Calculated properties

We ran ωB97X-D3(BJ) on the gas-phase protolysis Pt(CH3O)(MeCp)(CH3)2 + CH3OH → Pt(CH3O)2(MeCp)(CH3) + CH4 and found that its Pt-O distance (new bond, first product) is 1.99 angstrom, its Mayer bond order between the newly bonded Pt and O atoms in the first product is 0.68, its first product's Hirshfeld charge on platinum is 0.60 e, its d(H–C) of the new bond in the second product is 1.10 angstrom and its H-C Mayer BO (bond formed, product 2) is 1.00.